Compound & System & Functional & Remark & Result \\
\hline
vacuum-separated Hf$_{0.5}$Zr$_{0.5}$O$_2$ (010) slab containing 5 cation planes and constructed from the non-centrosymmetric orthorhombic structure (space group Pca2_1) & c-axis polarization, alternating hafnium and zirconium planes, uncovered surfaces & r²SCAN+rVV10 & this method missed its lab check; it may have no barrier to the lower form; only metastable & cation layer 1–2 spacing change vs. bulk (layer 1 on the higher-E$_{vac}$ side) -1.7 %; cation layer 2–3 spacing change vs. bulk (layer 1 on the higher-E$_{vac}$ side) 8.0 %; cation layer 3–4 spacing change vs. bulk (layer 1 on the higher-E$_{vac}$ side) -0.1 % \\
antipolar Pbca ZrO$_2$ (211) slab in vacuum (5 cation layers) & planes indexed using lattice constants 10.1, 5.3, 5.1 Å, surface oxygen replaced by NH, 4 on each face of the 91 Å² cell & r²SCAN+rVV10 & not checked against measurements & percent change in the distance between cation planes 1 and 2 with respect to the bulk (counting inward from each surface and averaging the two) -0.3 %; percent change in the distance between cation planes 2 and 3 with respect to the bulk (counting inward from each surface and averaging the two) 0.2 % \\